Task: estimate the r2SCAN + T-matrix and Boltzmann transport result for the nickel interstitial in wurtzite aluminium nitride (1 × 10^20 defects per cm^3, each with charge +2 and 2 unpaired electrons, no phonon scattering by free carriers) (remark: this method missed its lab check on dopants that give free carriers; the defect's scattering is probably a little low; leaves out scattering by the defect's spin or reorientation).
Answer: average phonon-defect scattering rate at 2 THz due to force-constant changes only 0.11 ns⁻¹, average phonon-defect scattering rate at 3 THz due to force-constant changes only 0.65 ns⁻¹, average phonon-defect scattering rate at 4 THz due to force-constant changes only 2.3 ns⁻¹, average phonon-defect scattering rate at 6 THz due to force-constant changes only 37 ns⁻¹, average phonon-defect scattering rate at 8 THz due to force-constant changes only 100 ns⁻¹ and average phonon-defect scattering rate at 12 THz due to force-constant changes only 140 ns⁻¹

Q: What does RPBE//rev-vdW-DF2 give for atomic B adsorbed on Mo(110) precovered with 8.9 Cl per nm² (1.12 nm² cell) (remark: the same calculation in rev-vdW-DF2 missed its lab check on clean surfaces; the surface itself rearranges; the layer rearranges into a higher form than its reference, and a lower one may exist; an adsorbed atom has sunk below the surface)?
A: The formation energy (reference species: BH₃(g), H₂(g)) is -0.46 eV and the adsorption energy difference from the bare surface (positive if weaker) is 0.31 eV.

Task: estimate the r2SCAN result for the cobalt interstitial in tungsten mononitride (space group No. 221).
Answer: net Bader charge of cobalt 1.13 e, magnetic moment on the Co atom 0.0 μB, trace of the relaxation volume tensor 6.8 Å^3 and nearest Co–N separation 1.97 Å

Task: estimate the LAK on r2SCAN geometries result for an O atom (bonded to 4 Zn at 1.91 to 2.01 Å) in a-In–Ga–Zn–O with cation ratio In:Ga:Zn = 1:3:2 (undefected host, quenched structure no. 5) (remark: such values missed their lab check; a learned potential made the glass).
Answer: C_Q (e²qQ/h) of ¹⁷O 1.74 MHz

Task: estimate the r2SCAN result for palladium substituting for silicon in β-trisilicon tetranitride (lowest-energy configuration for each charge state) (remark: the spin is unsure; not checked against measurements).
Answer: V_rel (q = 0) 8.3 Å^3

Task: estimate the PBEsol + transition-state theory with r2SCAN vibrations result for Al3Ti (space group I4/mmm) (stoichiometric crystal, D022 structure) (remark: the same calculation in r2SCAN missed its lab check on diffusion in compounds; a lower path may exist).
Answer: local Arrhenius slope −kB ∂ln D/∂(1/T) at 300 °C for net-transport, non-tracer D of Al along c 3.54 eV, log₁₀(Dc / cm² s⁻¹) for net Al transport at 100 °C (non-tracer) -48.2, log₁₀(Dc / cm² s⁻¹) for net Al transport at 300 °C (non-tracer) -31.5 and log₁₀(Dc / cm² s⁻¹) for net Al transport at 400 °C (non-tracer) -26.8

Q: What does HSE06 give for an N vacancy near the interface of Si3N4 on Si(111) (3.6 Å into the amorphous Si3N4 from interface 2, at a site bonded to 3 Si) (remark: one site in one model; one charge is only metastable; the glass itself may hold the carrier; includes a wider rearrangement of the stack; the carrier is trapped on other atoms nearby; its rebonding leaves an atom further out short of a bond; not converged with the cell's size; this method missed its lab check)?
A: The energy of the +2/+1 charge transition level above the valence-band maximum of silicon is -0.34 eV, the E_CBM(Si) − ε(+2/+1) is 1.47 eV, the E(+2/+1) − EV, with EV of amorphous Si₃N₄ is 0.99 eV, the trap depth below the conduction band of amorphous Si₃N₄, +2/+1 transition is 3.45 eV, the energy of the +1/0 charge transition level above the valence-band maximum of silicon is 1.42 eV and the E_CBM(Si) − ε(+1/0) is -0.30 eV.

Q: What does r2SCAN give for cobalt disilicide (space group No. 225) (CaF2-type, under uniaxial tensile stress along [210]) (remark: past the first instability in r2SCAN)?
A: The lateral strain ε_lat normal to the plane containing the load axis and [001] at 27.5% longitudinal tensile strain is -4.8 %, the lateral strain ε_lat normal to the plane containing the load axis and [001] at 30% longitudinal tensile strain is -5.3 %, the lateral strain ε_lat normal to the plane containing the load axis and [001] at 32.5% longitudinal tensile strain is -5.7 %, the lateral strain ε_lat normal to the plane containing the load axis and [001] at 35% longitudinal tensile strain is -6.1 %, the lateral strain ε_lat normal to the plane containing the load axis and [001] at 37.5% longitudinal tensile strain is -6.6 % and the lateral strain ε_lat normal to the plane containing the load axis and [001] at 40% longitudinal tensile strain is -7.1 %.

Q: What does RPBE give for Ti_Si–V_Si defect complex in pentatitanium trisilicide (space group No. 193) (remark: not checked against measurements)?
A: The binding energy Eb (positive if bound) for Si vacancy and Ti on Si's site is 0.29 eV.

Q: What does ωB97M-V/SMD//B3LYP-D4 with no outer waters give for [VO(OH)₃] in water (tetrahedral, S = 0)?
A: The V–oxo Wiberg bond index is 2.01 and the V–OH Wiberg bond index is 0.94.

Task: estimate the HSE06 on r2SCAN+rVV10 geometries result for the 4-formula-unit perovskite SrTiO₃ cell containing 2 H in interstitial positions and 1 vacant Sr site (minimum-energy configuration among those examined, no residual stress, sp. gr. Cm) (remark: not checked against measurements).
Answer: calculated Eg 3.70 eV

Q: What does HSE06 on r2SCAN+rVV10 geometries give for HfO₂:Yb (Pca2₁, 12.5% cation-site substitution, 3.12% of O sites vacant for charge balance) (zero pressure, single Hf₂₈Yb₄O₆₂ SQS realization, uniform (no nucleation or domain walls) switching through the tetragonal phase) (remark: 4f levels left out)?
A: The calculated Eg (at the transition state) is 5.66 eV.